1. RhTb2Si3 (P63/mmc): r²SCAN nearest neighbours (Rh–Si) 2.36 Å, nearest neighbours (Tb–Rh) 3.02 Å, nearest neighbours (Tb–Si) 3.04 Å